First-principles data

Within r²SCAN+rVV10, polar Pca2₁ Hf0.5Zr0.5O2 with cation-site fractions of 9.38% Al and 9.38% V (at zero stress, single quasirandom Hf13Zr13Al3V3O64 supercell without domain walls, tensor axes: 1 long axis, 3 along P (P = 0 in fluorite)) (remark: functionals disagree widely) is found to have a clamped-ion term e33^(0) of 0.49 C/m2 and an internal-strain part of the piezoelectric stress constant e33 of -2.17 C/m2.

wurtzite ZnS with 50% Mg on the cation sublattice (zero stress, single Zn24Mg24S48 SQS, monodomain state) was studied in r²SCAN+rVV10, where its clamped-ion term e33^(0) equals -0.54 C/m2, its internal-strain part of the piezoelectric stress constant e33 equals 0.99 C/m2 and its elastic stiffness coefficient C33, clamped-ion contribution equals 155 GPa.

polar orthorhombic (Pca21) HfO2 with Sr on 3.12% of the cation sites, compensating vacancies on 1.56% of the O sites and uncompensated vacancies on 3.12% of the O sites (stress-free, one quasi-random Hf31SrO61 cell, single domain, axis 1 the long one and 3 along the polarization as counted from fluorite) was studied in r²SCAN+rVV10, where its clamped-ion term e33^(0) equals 0.56 C/m2, its internal-strain part of the piezoelectric stress constant e33 equals -2.10 C/m2 and its elastic stiffness coefficient C33, clamped-ion contribution equals 430 GPa.

Within r²SCAN+rVV10, polar orthorhombic (Pca21) HfO2 with La on 12.5% of the cation sites and compensating vacancies on 3.12% of the O sites, with the dopants filling adjacent cation planes in turn, normal to the polar phase's a axis (stress-free, Hf28La4O62 cell, single domain, axis 1 the long one and 3 along the polarization as counted from fluorite) is found to have a clamped-ion term e33^(0) of 0.47 C/m2, an internal-strain part of the piezoelectric stress constant e33 of -1.15 C/m2 and an elastic stiffness coefficient C33, clamped-ion contribution of 426 GPa.